Compound & Space group & Theory & Result \\
\hline
Ba2HfOS3 & Immm & DFT (r2SCAN) & distance between the nearest hafnium and oxygen atoms 2.07 angstrom; distance between the nearest hafnium and sulfur atoms 2.52 angstrom; distance between the nearest barium and sulfur atoms 3.15 angstrom \\
Ag2ZnFeF7 & Imma & r2SCAN+U & principal EFG component V$_{zz}$ at the Zn site -3.33 ×10²¹ V/m²; asymmetry parameter of the electric field gradient at Zn 0.49; size of the Zn NMR quadrupolar coupling C$_Q$ 9.82 MHz; highest ν$_{NQR}$(Zn) 2.83 MHz; principal EFG component V$_{zz}$ at the Fe site 3.72 ×10²¹ V/m²; asymmetry parameter of the electric field gradient at Fe 0.11 \\
Sc4SnSbTe2 & P2/m & r2SCAN+rVV10 & imaginary dielectric function ε$_2$ (interband only) at 0.5 eV 5.3; imaginary dielectric function ε$_2$ (interband only) at 0.75 eV 8.6; imaginary dielectric function ε$_2$ (interband only) at 1 eV 11; imaginary dielectric function ε$_2$ (interband only) at 1.25 eV 12; imaginary dielectric function ε$_2$ (interband only) at 1.5 eV 14; imaginary dielectric function ε$_2$ (interband only) at 2 eV 12 \\
Al$_8$IrY$_2$ & P4/mmm & DFT (r2SCAN) & imaginary dielectric function ε$_2$ (interband only) at 0.5 eV 28; imaginary dielectric function ε$_2$ (interband only) at 0.75 eV 24; imaginary dielectric function ε$_2$ (interband only) at 1 eV 20; imaginary dielectric function ε$_2$ (interband only) at 1.25 eV 32; imaginary dielectric function ε$_2$ (interband only) at 1.5 eV 25; imaginary dielectric function ε$_2$ (interband only) at 2 eV 23 \\
Rh$_9$LaSr$_2$ & R$\bar{3}$m & DFT (r2SCAN) & ħω_p (intraband, unscreened) 3.40 eV; smallest principal value of unscreened ħω_p 2.48 eV; lowest plasmon frequency 9.98 eV; quasi-static Q$_{LSPR}$ (−ε$_1$/ε$_2$) at 633 nm 0.40; fraction of incident sunlight absorbed by an opaque specimen 32 %; daylight transmission at 10 nm thickness 19 % \\
ScCl (scandium monochloride) & R$\bar{3}$m & r2SCAN+rVV10 & ħω_p (intraband, unscreened) 1.30 eV; smallest principal value of unscreened ħω_p 0.64 eV; lowest plasmon frequency 0.53 eV; above-plasmon transparency window width 0.32 eV; fraction of incident sunlight absorbed by an opaque specimen 70 %; daylight transmission at 10 nm thickness 47 % \\
Ag$_3$B$_5$O$_9$ & P2$_1$2$_1$2$_1$ & DFT (r2SCAN) & modulus of rigidity 47.3 GPa; modulus of elasticity 119 GPa; negative ratio of transverse to axial strain 0.26; density 4.96 g/cm3; bulk modulus under hydrostatic loading 78.9 GPa; universal anisotropy index A^U 0.28 \\
AcNaS$_2$ & I4$_1$/amd & r2SCAN+rVV10 & cell volume per atom 27.2 Å3/atom \\
K$_2$C$_3$O$_5$N$_4$ & P2$_1$/c & DFT (r2SCAN) & energy offset between the first and second valence bands 0.00 eV \\
GaPt$_8$Ba$_3$ & R3m & DFT (r2SCAN) & electronic DOS at the Fermi energy 0.31 per eV per atom \\
Ba$_4$SbAsO & I4mm & r2SCAN+rVV10 & 4s-projected electron count per As site in the occupied bands 1.8; occupied As 4s band centre relative to the VBM -8.93 eV; 4p-projected electron count per As site in the occupied bands 4.8; occupied As 4p band centre relative to the VBM -0.94 eV; 2p-projected electron count per O site in the occupied bands 5.3; occupied O 2p band centre relative to the VBM -2.92 eV \\
MoNiLi$_4$O$_6$ & C2 & r2SCAN+U shifted to the HSE06 gap & refractive index (589 nm, nearly ⊥ ab plane) 2.21; refractive index at 589 nm for light polarized along b 2.32; refractive index n at 7° from [100] (λ = 589 nm) 2.35 \\
grattarolaite (Fe$_3$O$_7$P) & - & r2SCAN+U & K$_0$ 155 GPa \\
Pt$_3$PdFe$_4$ & Pmmm & DFT (r2SCAN) & distance between the nearest iron and platinum atoms 2.67 angstrom; distance between the nearest iron and palladium atoms 2.68 angstrom \\
TiRhSr$_2$O$_6$ & Fm$\bar{3}$m & DFT (r2SCAN) & mean atoms-in-molecules (AIM) basin volume for Sr 15.5 Å³; mean atoms-in-molecules (AIM) basin volume for Rh 10.2 Å³; mean atoms-in-molecules (AIM) basin volume for Ti 6.7 Å³; mean atoms-in-molecules (AIM) basin volume for O 11.9 Å³ \\
FeTlFr$_2$F$_6$ & Fm$\bar{3}$m & r2SCAN+U & energy above the convex hull 0.0 meV atom⁻¹; density 6.76 g/cm3; energy of formation including the spin-orbit interaction -2.678 eV atom⁻¹ \\